DFT results

With r2SCAN with independent particles and HSE06's gap, where absorption reaches 1 per μm, we obtain for Rb2CuTaS4 (Fddd, #70) (remark: by direct transitions alone, 0.35 eV above the indirect gap) a threshold energy hν for an absorption coefficient of 1 per micron of 3.32 eV.